Calculated properties

When the band of the bend of CH bonded to two C and Hf (the 6th highest in wavenumber of 6 such; 3 modes per cell) at the reacting site before the step O-Hf(C5H5)(NMe2)(OH)* + H2O → O-Hf(C5H5)(OH)2* + HNMe2 (earlier: HfCp(NMe2)3 binds at O-H and loses NMe2 as HNMe2, then H2O replaces the grafted group's NMe2 with OH, releasing HNMe2) on (101) surface of α-cristobalite SiO2 with 4.9 Q³ silanols/nm² (in-plane cell area of 1.6 nm²) is calculated with r2SCAN+rVV10 (remark: such values missed their lab check in r2SCAN+rVV10), the lowest harmonic frequency in the band is 811 cm^-1, the ν̃_harm of the band's highest-wavenumber component is 832 cm^-1, the band position in the harmonic approximation with the electric vector perpendicular to the surface is 815 cm^-1 and the harmonic frequency for in-plane polarization is 820 cm^-1.
We ran r2SCAN+rVV10 + harmonic transition-state theory on rescaled r2SCAN geometries and vibrations on He migration by the interstitial mechanism in WN in Pm-3m (remark: not checked against measurements; one saddle of the network is mostly a move of host atoms, with an assumed prefactor; a lower path may have been missed) and found that its log10 of the diffusion coefficient in m²/s at 100 °C is -77.7, its log10 of the diffusion coefficient in m²/s at 400 °C is -45.6, its log10 of the diffusion coefficient in m²/s at 800 °C is -30.6, its activation energy for diffusion from the Arrhenius slope at 400 °C is 5.35 eV and its log₁₀[D₀/(m² s⁻¹)] at 400 °C is -5.5.
We ran ωB97X-D3(BJ) on the first-order saddle point along the gas-phase abstraction path from SnCl2 + GeH3 to SnCl + GeH3Cl (along the doublet reaction coordinate) and found that its interatomic distance R(Sn-Cl) of the cleaving bond is 2.62 Å, its Mayer bond order for the Sn-Cl bond being cleaved is 0.51, its incipient Ge–Cl bond distance is 2.39 Å and its forming-bond Ge-Cl Mayer BO is 0.58.
We ran HSE06 on a V_O + NH complex near the a-Al2O3/a-SiO2 interface (1.2 angstroms inside the Al2O3 (amorphous) from interface 1) (remark: one site in one model; a nearby site is lower; a lower state of another sort isn't counted; includes a wider rearrangement of the stack; a lower structure may be missing; not checked against measurements) and found that its energy of the passivating reaction with atom exchange against N2 and H2 molecules (negative when exothermic), Fermi level mid-gap in amorphous Al2O3 is -1.49 eV and its ΔE for passivation by NH3 with H2 released, negative if exothermic, E_F at mid-gap of a-Al2O3 is -0.37 eV.
We ran HSE06 on Ti on Al's site next to Zn on Al's site in wurtzite AlN in P63mc (charge -1, spin 1/2, about Cs symmetry, nucleus: Al with 4 N at 1.84 to 1.90 Å, 3.12 Å from the atom with the most spin, mean of 2 alike) (remark: the isotropic part lacks core polarization) and found that its ²⁷Al principal hyperfine constant A_ii (smallest in magnitude) is 5.20 MHz, its aluminum-27 A-tensor principal value ranked second by magnitude is 5.35 MHz and its largest-magnitude principal component of A(²⁷Al) is 7.88 MHz.
When La_Hf-W_Hf in ordered Hf0.5Zr0.5O2 in Pc, no. 7 (polar orthorhombic phase, Hf and Zr in alternate (001) planes, charge -1, spin 1, about C1 symmetry, nucleus: O with 2 Zr at 2.08 to 2.34 Å, 1 W at 2.12 Å, 1 Hf at 2.21 Å and 1 O at 2.39 Å, 2.12 Å from the atom with the most spin) is calculated with r2SCAN on HSE06 geometries (remark: in a test radical the isotropic part was over 25% off the all-electron value), the ¹⁷O A_iso is -1.98 MHz and the anisotropic ¹⁷O hyperfine coupling constant b (A∥ = a + 2b) is 2.02 MHz.
We ran HSE06 on r2SCAN geometries on an O atom (bonded to 1 In and 2 Ga; 1.54 Å from the defect) at interstitial H (charge -1; as a hydroxyl; nearest metals Ga at 2.5 Å, In at 2.5 Å, In at 2.7 Å, In at 2.7 Å and In at 2.8 Å) in amorphous InGaO_x (In/Ga = 1/1) (remark: such values missed their lab check; a learned potential made the glass; it may ionize in a larger cell; metals trap two of the electrons, and in HSE06 such forms are almost never as stable as charge +1; includes a lasting rearrangement of the glass; the sign means little, as η is near 1) and found that its C_Q(¹⁷O) is -3.53 MHz.
We ran r2SCAN ΔSCF on HSE06 geometries on a Si atom (bonded to 3 O at 1.69 to 1.78 Å and 1 Zr at 3.26 Å; 1.3 Å from the defect's centre; 0.7 Å into the amorphous SiO2 from the SiO2/Hf0.5Zr0.5O2 interface nearest the channel's lower face) at an O vacancy (charge 0; 0.1 Å into the amorphous Hf0.5Zr0.5O2 from the SiO2/Hf0.5Zr0.5O2 interface nearest the channel's lower face) in a stack of Hf0.5Zr0.5O2 on SiO2/Si(001) (remark: atoms' shifts narrowly missed their lab check; one small model of the interface; a final state kept from drawing electrons into an empty level; the frozen core made Si's shifts 12% too large in test molecules; includes this model's interface dipole) and found that its Si 2p core-level binding-energy shift ΔE_B from the average peak position inside the pristine silicon is 2.70 eV.